[harmonic transition-state theory on r2SCAN+rVV10//rev-vdW-DF2] the reaction Sc(cyclo[CCHCHCHCH])Cp2* → ScCp2* + cyclo[CCHCHCHCH]* on Sc/Si-terminated ScSi(010) (axes c < a < b) (remark: the same calculation in rev-vdW-DF2 missed its lab check on barriers; the saddle has no imaginary mode on a rigid slab; the barrier may be too low, as DFT didn't follow the whole path): log10 of the backward rate constant in site⁻¹ s⁻¹ at 300 °C and unit coverages = 5.6